{"compound": "Cd7ZnSe5Te3", "space_group": "No. 156", "system": "neutral Te antisite on the Cd site (site 7 of 7), supercell size: 48 atoms, reference: pure elements", "method": "vdW-DF", "remark": "doubtful: it includes the strain energy of another functional's geometry", "E_form [eV]": 2.87}
{"compound": "Sc7GaN8", "space_group": "C2/m", "system": "neutral Ga-on-Sc antisite (site 2 of 4), 32-atom cell, from the pure elements", "method": "r²SCAN", "E_form [eV]": 4.32}
{"compound": "Ti13Co2", "space_group": "P-1", "system": "neutral Ti vacancy (site 2 of 7), 30-atom cell, Ti-rich", "method": "HSE", "remark": "doubtful: it includes the strain energy of another functional's geometry", "E_form [eV]": 1.64}
{"compound": "Zr2SnS6", "space_group": "No. 164", "system": "neutral Sn antisite on the S site (site 2 of 3), supercell size: 36 atoms, reference: pure elements", "method": "r2SCAN+D3(BJ)", "E_form [eV]": 2.22}
{"compound": "WRu2Zn", "space_group": "Fm-3m", "system": "neutral W vacancy, 32-atom cell, from the pure elements", "method": "MACE-MPA-0 (machine-learned potential)", "E_form [eV]": 2.32}
{"compound": "TiClI2", "space_group": "Ama2", "system": "neutral Cl vacancy, 32-atom cell, from the pure elements", "method": "PET-OMat-S (machine-learned potential)", "remark": "doubtful: it includes the strain energy of another functional's geometry", "E_form [eV]": 2.84}
{"compound": "Ti5Mo3N4", "space_group": "No. 25", "system": "neutral Ti vacancy (site 2 of 5), supercell size: 24 atoms, reference: pure elements", "method": "GAM", "remark": "doubtful: it includes the strain energy of another functional's geometry", "E_form [eV]": 3.46}
{"compound": "Sc2InS4", "space_group": "No. 141", "system": "neutral In vacancy, supercell size: 28 atoms, reference: pure elements", "method": "GGA-PBEsol", "E_form [eV]": -0.34}
{"compound": "LaAu4ZnAl2", "space_group": "No. 166", "system": "neutral Al antisite on the Au site (4-fold site), supercell size: 32 atoms, reference: pure elements", "method": "PET-MAD-S 1.6 (machine-learned potential)", "E_form [eV]": 0.82}
{"compound": "Ca2Cu4Si3P", "space_group": "No. 99", "system": "neutral Cu antisite on the Si site (site 3 of 3), supercell size: 40 atoms, reference: pure elements", "method": "HSE", "remark": "doubtful: it includes the strain energy of another functional's geometry", "E_form [eV]": 0.86}
{"compound": "Y10Ga3As3", "space_group": "P-62m", "system": "neutral Ga-on-Y antisite (8-fold site), 32-atom cell, from the pure elements", "method": "r2SCAN+D3(BJ)", "E_form [eV]": 0.92}
{"compound": "Ti2TaRu6Al3", "space_group": "No. 164", "system": "neutral Ti vacancy, supercell size: 36 atoms, reference: pure elements", "method": "r²SCAN", "E_form [eV]": 5.29}